Simulation summary

1. CaCrMoO6 (Cm): PET-OMat-S (machine-learned potential) (remark: doubtful: the cell and its end members may not have kept one structure) enthalpy of mixing ΔH_mix from the C2/m end members CaCr2O6 and CaMo2O6 -22.66 meV/atom